First-principles data

Task: estimate the r2SCAN with semicore states result for an In atom (bonded to 6 O at 2.14 to 2.32 Å) in amorphous In-Ga oxide (In:Ga = 2:1) (defect-free, quenched sample 5) (remark: such values missed their lab check, which had only other elements; a learned potential made the glass; the sign means little, as η is near 1).
Answer: C_Q(¹¹⁵In) -99 MHz